First-principles data

formula; space group; system; method; remark; result
InAuSb2; R3m; Sn substituting for In, 1 in 7; LDA; -; N(E) within ~0.4 eV of EF 0.603 states/eV per atom
trigonal In2GaAs2Sb; P3m1, no. 156; neutral antimony vacancy, periodic cell with 24 atoms; r²SCAN; -; N(E) within ~0.4 eV of EF 0.135 states/eV per atom
rhombohedral TlSbPBr; R3m, no. 160; neutral antimony vacancy, periodic cell with 28 atoms; GGA-PBEsol; -; N(E) within ~0.4 eV of EF 0.245 states/eV per atom
Heusler TiAlRu2; -; niobium-for-aluminum substitution, with 25% niobium; GGA-PBE; doubtful; N(E) within ~0.4 eV of EF 0.419 states/eV per atom
B2 ScCu; -; tantalum-for-scandium substitution, 1/16 substitution; GGA-PBE; -; N(E) within ~0.4 eV of EF 0.870 states/eV per atom
tetragonal Fe6PtPd; P4/mmm, no. 123; ruthenium-for-iron substitution (next to 8 Fe and 4 Pt), with 4.17% ruthenium; GGA-PBEsol; -; "N(E) within ~0.4 eV of EF 1.173 states/eV per atom; degree of spin polarisation around EF -31.67 %; total spin magnetic moment of the cell 61.94 Bohr magnetons; largest local spin magnetic moment μ_spin 2.709 Bohr magnetons"
A15 Mo3Ga; Pm-3n, no. 223; neutral gallium-on-molybdenum antisite, periodic cell with 32 atoms; WC; -; N(E) within ~0.4 eV of EF 0.520 states/eV per atom
PbGeCSi; P3m1; Sb substituting for Ge, 25% Sb; GGA-PBEsol; -; N(E) within ~0.4 eV of EF 0.248 states/eV per atom
tetragonal Hf2ZrTiN4; I4/mmm, no. 139; selenium-for-nitrogen substitution (next to 2 Hf, 2 Ti and 2 Zr), 1/16 substitution; GGA-PBE; -; N(E) within ~0.4 eV of EF 0.367 states/eV per atom
C16 Zr2Ni; I4/mcm; -; WC; -; N(E) within ~0.4 eV of EF 1.187 states/eV per atom
trigonal Ti2NbCN2; P3m1, no. 156; -; r²SCAN; -; N(E) within ~0.4 eV of EF 0.385 states/eV per atom
monoclinic Zr2Ta5C7; C2/m, no. 12; fluorine-for-carbon substitution (site 3 of 4), 1/21 substitution; r²SCAN; -; N(E) within ~0.4 eV of EF 0.256 states/eV per atom
tetragonal CsErSe4; P4/nbm, no. 125; -; GGA-PBEsol; not the ground state; "N(E) within ~0.4 eV of EF 0.892 states/eV per atom; degree of spin polarisation around EF -79.54 %; largest local spin magnetic moment μ_spin 2.640 Bohr magnetons"
monoclinic AgAlSb4O12; P2/m, no. 10; -; LDA; doubtful; N(E) within ~0.4 eV of EF 0.078 states/eV per atom
monoclinic W3MoSi8; P2/m, no. 10; niobium-for-tungsten substitution (site 1 of 2), 1/6 substitution; r²SCAN; -; N(E) within ~0.4 eV of EF 0.167 states/eV per atom
AuBe; P213; In substituting for Au, 1 in 16; GGA-PBEsol; -; N(E) within ~0.4 eV of EF 0.134 states/eV per atom